We ran r2SCAN on ZrO2 (polar orthorhombic Pca2₁) doped with Bi on 6.25% of the cation sublattice and charge-balanced by vacancies on 1.56% of O sites (zero pressure, single Zr30Bi2O63 SQS realization, lowest switching path found with all atoms free to move independently, 32 f.u.) (remark: not checked against measurements) and found that its switching barrier is 34.0 meV per formula unit.
When polar orthorhombic (Pca21) Hf0.5Zr0.5O2 with Ca on 3.12% of the cation sites and compensating vacancies on 1.56% of the O sites ((001) film at -1% biaxial strain, one quasi-random Zr16Hf15CaO63 cell, uniform polarization reversal with oxygen crossing the cation planes, through Pbcm) is calculated with PBEsol (remark: not checked against measurements), the switching barrier is 147.6 meV per formula unit, the energy of the reversed state relative to the start, with the dopants left in place is 0.7 meV per formula unit and the spontaneous polarization (half the charge switched along c) is 65.3 μC/cm².
We ran PBEsol on wurtzite GaN with Mg on 33.3% of the cation sites and Ta on 16.7% of the cation sites (stress-free, one quasi-random Ga24Mg16Ta8N48 cell, uniform polarization reversal through the layered hexagonal structure) (remark: not checked against measurements) and found that its switching barrier is 99.3 meV per formula unit, its energy of the reversed state relative to the start, with the dopants left in place is -8.0 meV per formula unit and its spontaneous polarization (half the charge switched along c) is 117.5 μC/cm².
We ran HSE06 on r²SCAN+rVV10 geometries on the polar Pca2₁ phase of ZrO2 with 6.25 cat.% Si ((111) film with εxx = εyy = +1% in the film plane, one Zr30Si2O64 SQS supercell, homogeneous reversal, former spacer layers carrying the polarization afterwards and former polar layers acting as spacers) (remark: not checked against measurements; the polar phase is strongly distorted) and found that its switching barrier is 21.9 meV per formula unit.
We ran PBEsol on HfO2, polar orthorhombic phase (Pca21) ((011) film, -1% biaxial strain, homogeneous switching via the tetragonal phase) (remark: not checked against measurements) and found that its switching barrier is 77.4 meV per formula unit and its spontaneous polarization (half the charge switched along c) is 56.5 μC/cm².
When wurtzite GaN with Si on 6.25% of the cation sites and compensating vacancies on 2.08% of the cation sites (stress-free, one quasi-random Ga44Si3N48 cell, lowest unconstrained path found for polarization reversal in 48 formula units) is calculated with PBEsol (remark: not checked against measurements), the switching barrier is 91.8 meV per formula unit.
When wurtzite Al0.75Sc0.25N doped with 16.7% La on the cation sites ((0001) layer under equibiaxial strain of +2%, one Al28Sc12La8N48 special quasi-random cell, domain-wall-free polarity inversion through the h-BN-like layered structure) is calculated with PBEsol (remark: not checked against measurements), the switching barrier is 184.5 meV per formula unit, the energy of the reversed state relative to the start, with the dopants left in place is -3.2 meV per formula unit and the spontaneous polarization (half the charge switched along c) is 90.6 μC/cm².
We ran r2SCAN on wurtzite GaN doped with 16.7% B on the cation sites ((0001)-oriented film at +2% biaxial strain, single Ga40B8N48 special quasirandom structure, lowest unconstrained polarization-switching path found for 48 formula units) (remark: not checked against measurements) and found that its switching barrier is 100.9 meV per formula unit.
When polar orthorhombic (Pca21) ZrO2 with La on 12.5% of the cation sites, Ge on 6.25% of the cation sites and compensating vacancies on 3.12% of the O sites (stress-free, one quasi-random Zr26La4Ge2O62 cell, lowest unconstrained path found for polarization reversal in 32 formula units) is calculated with r2SCAN (remark: not checked against measurements; the polar phase is strongly distorted; a more distorted form of the stress-free polar phase is lower), the switching barrier is 87.0 meV per formula unit.
When wurtzite AlN with Be on 6.25% of the cation sites and compensating vacancies on 2.08% of the N sites (stress-free, one quasi-random Al45Be3N47 cell, lowest unconstrained path found for polarization reversal in 48 formula units) is calculated with LDA (remark: not checked against measurements), the switching barrier is 81.0 meV per formula unit.
When ZrO2 (polar orthorhombic Pca2₁) doped with Sc on 6.25% of the cation sublattice and charge-balanced by vacancies on 1.56% of O sites ((111) film with εxx = εyy = +2% in the film plane, one Zr30Sc2O63 SQS supercell, homogeneous reversal, former spacer layers carrying the polarization afterwards and former polar layers acting as spacers) is calculated with r²SCAN+rVV10 (remark: not checked against measurements), the switching barrier is 18.0 meV per formula unit, the energy of the reversed state relative to the start, with the dopants left in place is 5.5 meV per formula unit, the spontaneous polarization (half the charge switched along c) is 42.6 μC/cm² and the spontaneous polarization (normal to the film) is 24.2 μC/cm².
We ran r2SCAN on wurtzite Al0.75Sc0.25N with Gd on 12.5% of the cation sites (stress-free, one quasi-random Al30Sc12Gd6N48 cell, lowest unconstrained path found for polarization reversal in 48 formula units) (remark: not checked against measurements) and found that its switching barrier is 46.0 meV per formula unit.
We ran HSE06 on r²SCAN+rVV10 geometries on Hf0.5Zr0.5O2 (polar orthorhombic Pca2₁) doped with Gd on 6.25% of the cation sublattice and charge-balanced by vacancies on 1.56% of O sites (biaxially strained (+1%) (001) film, single Hf15Zr15Gd2O63 SQS, coherent polarization reversal, O-crossing path through Pbcm (cation planes traversed)) (remark: not checked against measurements) and found that its switching barrier is 179.6 meV per formula unit.
We ran LDA on polar orthorhombic (Pca21) Hf0.5Zr0.5O2 with W on 6.25% of the cation sites and compensating vacancies on 3.12% of the cation sites (stress-free, one quasi-random Zr15Hf14W2O64 cell, uniform polarization reversal through the tetragonal structure) (remark: not checked against measurements; the tetragonal structure is distorted) and found that its switching barrier is 43.5 meV per formula unit, its energy of the reversed state relative to the start, with the dopants left in place is 2.1 meV per formula unit and its spontaneous polarization (half the charge switched along c) is 57.6 μC/cm².
We ran r²SCAN+rVV10 on HfO2 (polar orthorhombic Pca2₁) doped with Mg on 3.12% of the cation sublattice and charge-balanced by vacancies on 1.56% of O sites (fully relaxed at zero stress, one Hf31MgO63 special quasirandom structure, uniform switching path that exchanges the polar and spacer layers) (remark: not checked against measurements; another path to the same state is lower) and found that its switching barrier is 100.2 meV per formula unit.
When wurtzite Ga0.75Sc0.25N with B on 4.17% of the cation sites (stress-free, one quasi-random Ga34Sc12B2N48 cell, lowest unconstrained path found for polarization reversal in 48 formula units) is calculated with LDA (remark: not checked against measurements), the switching barrier is 85.9 meV per formula unit.
When ZrO2 (polar orthorhombic Pca2₁) doped with Y on 6.25% of the cation sublattice and charge-balanced by vacancies on 1.56% of O sites ((001) film with εxx = εyy = +1% in the film plane, one Zr30Y2O63 SQS supercell, homogeneous reversal, former spacer layers carrying the polarization afterwards and former polar layers acting as spacers) is calculated with r2SCAN (remark: not checked against measurements), the switching barrier is 28.3 meV per formula unit, the energy of the reversed state relative to the start, with the dopants left in place is 12.3 meV per formula unit and the spontaneous polarization (half the charge switched along c) is 41.9 μC/cm².
We ran LDA on Hf0.5Zr0.5O2 (polar orthorhombic Pca2₁) doped with Ga on 6.25% of the cation sublattice and charge-balanced by vacancies on 1.56% of O sites (biaxially strained (-3%) (001) film, single Hf15Zr15Ga2O63 SQS, coherent polarization reversal, O-crossing path through Pbcm (cation planes traversed)) (remark: not checked against measurements) and found that its switching barrier is 100.2 meV per formula unit, its energy of the reversed state relative to the start, with the dopants left in place is 9.9 meV per formula unit and its spontaneous polarization (half the charge switched along c) is 70.8 μC/cm².
When Pca2_1 ZrO2:(Al,Y) with 3.12% Al and 3.12% Y on the cation sublattice and 1.56% charge-compensating V_O on the O sublattice (stress-free, one Zr30AlYO63 SQS, homogeneous ferroelectric reversal along the tetragonal-mediated path) is calculated with r2SCAN (remark: not checked against measurements), the switching barrier is 26.4 meV per formula unit, the energy of the reversed state relative to the start, with the dopants left in place is 11.2 meV per formula unit and the spontaneous polarization (half the charge switched along c) is 41.7 μC/cm².
We ran HSE06 on r²SCAN+rVV10 geometries on wurtzite-structure AlN containing 25 at.% magnesium and 12.5 at.% tantalum relative to total cations ((0001) layer under equibiaxial strain of +2%, one Al30Mg12Ta6N48 special quasi-random cell, domain-wall-free polarity inversion through the h-BN-like layered structure) (remark: not checked against measurements) and found that its switching barrier is 107.4 meV per formula unit.
We ran LDA on o-HfO2 (Pca2₁, polar) with 3.12% of O sites vacant and uncompensated ((111) film at -2% biaxial strain, Hf32O62 cell, lowest unconstrained path found for polarization reversal in 32 formula units) (remark: not checked against measurements; a path that begins at a vacancy wasn't tried) and found that its switching barrier is 28.0 meV per formula unit.
We ran LDA on ZrO2 (polar orthorhombic Pca2₁) doped with Ba on 3.12% of the cation sublattice and charge-balanced by vacancies on 1.56% of O sites ((111) film with εxx = εyy = +3% in the film plane, one Zr31BaO63 SQS supercell, homogeneous reversal, former spacer layers carrying the polarization afterwards and former polar layers acting as spacers) (remark: not checked against measurements) and found that its switching barrier is 22.8 meV per formula unit, its energy of the reversed state relative to the start, with the dopants left in place is 12.3 meV per formula unit and its spontaneous polarization (half the charge switched along c) is 43.6 μC/cm².
We ran r²SCAN+rVV10 on ZrO2, polar orthorhombic phase (Pca21) ((001) film, +1% biaxial strain, homogeneous switching via the tetragonal phase) (remark: not checked against measurements) and found that its switching barrier is 42.6 meV per formula unit and its spontaneous polarization (half the charge switched along c) is 49.9 μC/cm².
We ran r²SCAN+rVV10 on the polar Pca2₁ phase of Hf0.5Zr0.5O2 with 6.25 cat.% Te (zero pressure, single Hf15Zr15Te2O64 SQS realization, lowest switching path found with all atoms free to move independently, 32 f.u.) (remark: not checked against measurements) and found that its switching barrier is 51.8 meV per formula unit.